DFT results

Task: estimate the r2SCAN+D3(BJ) result for tetradymite-type Bi2Te2Se (R-3m).
Answer: electron band mass 0.11 m_0

Task: estimate the DFT-PBE result for Ba₂SrHf₂TiO₉ (Cmmm, no. 65).
Answer: electron band mass 0.82 m_0

Q: What does DFT (LDA) give for In₂Ga₄P₂SbAs₃ (P1, no. 1) (remark: doubtful: the gap is so narrow that the bands may be inverted)?
A: The electron band mass is 0.02 m_0.

Task: estimate the DFT-PBEsol result for InAlO₃ (Cm, no. 8).
Answer: electron band mass 0.26 m_0

Task: estimate the DFT-PBEsol result for MgCd₄HgS₆ (Cm, no. 8).
Answer: electron band mass 0.12 m_0

Q: What does r2SCAN+D3(BJ)-ATM give for A-type Y2O3 (P-3m1)?
A: The electron band mass is 0.80 m_0.

Q: What does revPBE give for Cd2HfSiO6 (Cm)?
A: The electron band mass is 0.30 m_0.

Task: estimate the DFT-r2SCAN result for Al₄As₃P (Cm, no. 8) (remark: doubtful).
Answer: electron band mass 0.32 m_0

Task: estimate the DFT-PBEsol result for a sheet of In3AlGa2Se6.
Answer: electron band mass 0.18 m_0

Q: What does PBE+D3 give for a sheet of BiSbTe3 (C2/m) (1 layer)?
A: The electron band mass is 0.10 m_0.

Task: estimate the DFT (LDA) result for MgZnSiGeO₆ (R3, no. 146).
Answer: electron band mass 0.32 m_0

Task: estimate the PBE+D3(BJ) result for MnS₂ (manganese disulfide) (P-1, no. 2) (remark: doubtful: the gap is so narrow that the bands may be inverted).
Answer: electron band mass 3.74 m_0